DFT results

GeSi8C [#160]
functional: PET-OMAD-S (machine-learned potential)
c44: 46.48 GPa
Poisson's ratio (Hill): 0.270
Vickers hardness (empirical model): 7.771 GPa
longitudinal wave speed c_L in a polycrystal: 7.610 km/s
polycrystalline shear wave velocity: 4.270 km/s
θ_D from elastic constants: 537.9 K

Sc4BP2 [I4/mmm]
functional: PET-OMAD-S (machine-learned potential)
c44: 41.60 GPa
Poisson's ratio (Hill): 0.248
longitudinal wave speed c_L in a polycrystal: 6.952 km/s
polycrystalline shear wave velocity: 4.023 km/s
θ_D from elastic constants: 506.1 K

BiAlF6 [#148]
functional: SevenNet-0 (machine-learned potential)
c44: 32.63 GPa
Poisson's ratio (Hill): 0.132
longitudinal wave speed c_L in a polycrystal: 3.167 km/s
polycrystalline shear wave velocity: 2.063 km/s
θ_D from elastic constants: 268.6 K

RbBeAs [#194]
functional: PET-OMAD-S (machine-learned potential)
c44: 23.06 GPa
Poisson's ratio (Hill): 0.187
longitudinal wave speed c_L in a polycrystal: 4.614 km/s
polycrystalline shear wave velocity: 2.863 km/s
θ_D from elastic constants: 326.9 K

IrPb2 [Fm-3m]
functional: BLYP
c44: 14.84 GPa
Poisson's ratio (Hill): 0.362
longitudinal wave speed c_L in a polycrystal: 2.733 km/s
polycrystalline shear wave velocity: 1.269 km/s
θ_D from elastic constants: 141.6 K

Ag2AlGaSe4 [#82]
functional: PET-MAD-S 1.6+D3(BJ) (machine-learned potential)
c44: 21.66 GPa
Poisson's ratio (Hill): 0.363
longitudinal wave speed c_L in a polycrystal: 3.837 km/s
polycrystalline shear wave velocity: 1.780 km/s
θ_D from elastic constants: 206.1 K

Mg2Cu [#225], same cell size and shape as Mg2Ni
functional: r2SCAN
c44: 8.55 GPa
Poisson's ratio (Hill): 0.402
longitudinal wave speed c_L in a polycrystal: 5.031 km/s
polycrystalline shear wave velocity: 2.034 km/s
θ_D from elastic constants: 258.0 K

Ir2Co5 [#166]
functional: PET-OMat-S (machine-learned potential)
c44: 95.99 GPa
Poisson's ratio (Hill): 0.268
longitudinal wave speed c_L in a polycrystal: 5.326 km/s
polycrystalline shear wave velocity: 2.998 km/s
θ_D from elastic constants: 430.7 K

Al6TeO12 [#148]
functional: MACE-MPA-0 (machine-learned potential)
c44: 138.6 GPa
Poisson's ratio (Hill): 0.289
longitudinal wave speed c_L in a polycrystal: 9.009 km/s
polycrystalline shear wave velocity: 4.905 km/s
θ_D from elastic constants: 773.4 K

In2Al3N3P2 [#160]
functional: SevenNet-0 (machine-learned potential)
remark: doubtful: it relaxed to a cell whose proportions differ from the given one's by over 8%
c44: 16.97 GPa
Poisson's ratio (Hill): 0.379
Vickers hardness (empirical model): 3.214 GPa
longitudinal wave speed c_L in a polycrystal: 5.016 km/s
polycrystalline shear wave velocity: 2.214 km/s
θ_D from elastic constants: 296.2 K

MgMn4Se2Te3 [#119]
functional: MACE-MPA-0 (machine-learned potential)
c44: 16.12 GPa
Poisson's ratio (Hill): 0.354
longitudinal wave speed c_L in a polycrystal: 3.715 km/s
polycrystalline shear wave velocity: 1.768 km/s
θ_D from elastic constants: 189.3 K

Rh2CoPb [I4/mmm]
functional: PET-OMat-S (machine-learned potential)
c44: 63.77 GPa
Poisson's ratio (Hill): 0.357
longitudinal wave speed c_L in a polycrystal: 4.167 km/s
polycrystalline shear wave velocity: 1.962 km/s
θ_D from elastic constants: 262.9 K

AgAuZnSiTe4 [#82]
functional: AM05
c44: 23.81 GPa
Poisson's ratio (Hill): 0.356
longitudinal wave speed c_L in a polycrystal: 3.406 km/s
polycrystalline shear wave velocity: 1.609 km/s
θ_D from elastic constants: 173.6 K

Sb4MnSe8 [#166]
functional: PET-OMat-S (machine-learned potential)
c44: 18.35 GPa
Poisson's ratio (Hill): 0.279
longitudinal wave speed c_L in a polycrystal: 3.322 km/s
polycrystalline shear wave velocity: 1.841 km/s
θ_D from elastic constants: 204.6 K

Co4CdIn3 [#123], same cell size and shape as Co4ZnIn3
functional: PET-OMat-S (machine-learned potential)
c44: 98.05 GPa
Poisson's ratio (Hill): 0.329
longitudinal wave speed c_L in a polycrystal: 5.004 km/s
polycrystalline shear wave velocity: 2.524 km/s
θ_D from elastic constants: 346.5 K

Nb6Pd7 [#166]
functional: PET-OMat-S (machine-learned potential)
c44: 44.13 GPa
Poisson's ratio (Hill): 0.345
longitudinal wave speed c_L in a polycrystal: 5.145 km/s
polycrystalline shear wave velocity: 2.506 km/s
θ_D from elastic constants: 327.6 K